{"compound": "tantalum niobium oxide (TaNbO₅)", "space_group": "No. 6", "system": "(001) in-plane biaxial strain of -1.2%", "method": "DFT-PBEsol", "maximum distance from Ta to its first-shell neighbors [Å]": 2.168, "strain along the (001) plane normal [%]": 0.809}
{"compound": "Ta₁₀Ge₃Si₃", "space_group": "No. 42", "method": "DFT (r2SCAN)", "maximum distance from Ta to its first-shell neighbors [Å]": 3.190}
{"compound": "tantalum oxide (Ta₂O₅)", "space_group": "No. 25", "system": "uniaxially strained by -0.5% along [001]", "method": "DFT (r2SCAN)", "maximum distance from Ta to its first-shell neighbors [Å]": 2.397, "average transverse strain [%]": 0.182}
{"compound": "weberite-type TaY₃O₇", "space_group": "No. 20", "method": "DFT-PBEsol", "maximum distance from Ta to its first-shell neighbors [Å]": 2.022}
{"compound": "tantalum chromium carbide (Ta₂CrC₃)", "space_group": "No. 71", "system": "(001) in-plane biaxial strain of -1%", "method": "DFT-PBEsol", "maximum distance from Ta to its first-shell neighbors [Å]": 2.231, "strain along the (001) plane normal [%]": 0.721}
{"compound": "TaNb3N4", "space_group": "Pmm2", "method": "DFT-PBE", "maximum distance from Ta to its first-shell neighbors [Å]": 2.247}
{"compound": "intermetallic TiTa₂IrCo₈", "space_group": "No. 8", "system": "(001) in-plane biaxial strain of -2%", "method": "DFT-PBE", "maximum distance from Ta to its first-shell neighbors [Å]": 2.659, "strain along the (001) plane normal [%]": 1.083}
{"compound": "TaWMo6", "space_group": "Pm", "system": "-1% biaxial strain in the (001) plane", "method": "DFT-PBEsol", "maximum distance from Ta to its first-shell neighbors [Å]": 2.782, "strain along the (001) plane normal [%]": 0.982}